A C atom (in C6H14NSi; bonded to 3 H and C; one of 4 alike) of reacted SiH3(NiPr2) (split into C6H14NSi (on Ru) and 3 × H (on Ru)) on uncovered (0001) face of ruthenium (coverage = 0.99/nm2) was studied in r2SCAN ΔSCF on r2SCAN+rVV10 geometries (remark: its lab check passed, but had no case like this; other products may be lower; the hole is probably overscreened in this small cell; a charge-transfer final state, so the main line may lie higher), where its Fermi-referenced C 1s XPS binding energy calibrated to a single measured peak equals 284.58 eV.